Computed values

transition-state theory on rev-vdW-DF2//r2SCAN+rVV10 run on OH-terminated amorphous HfO₂ (6.7 OH nm⁻²), reaction FC6H4NH2* → FC6H4NH2 at a full inhibitor layer of FC6H4NH2 (bound by FC6H4NH2 + OH* → C6H5NF* + H2O; 3.3 per nm²), in-plane cell area 1.19 nm² (remark: r2SCAN+rVV10 missed its lab check on layers' densities and losses; one patch of a glass that a learned potential made; the saddle may be that of another motion) finished: log10 of the net rate per site in s⁻¹ at 150 °C, for this reaction in the absence of competing ones = 6.0, log10 of the net rate per site in s⁻¹ at 250 °C, for this reaction in the absence of competing ones = 8.3, log10 of the net rate per site in s⁻¹ at 350 °C, for this reaction in the absence of competing ones = 9.8, log10 of the net rate per site in s⁻¹ at 450 °C, for this reaction in the absence of competing ones = 10.6